Task: estimate the r2SCAN result for K4CdAs2 (space group R-3m).
Answer: bulk modulus 16 GPa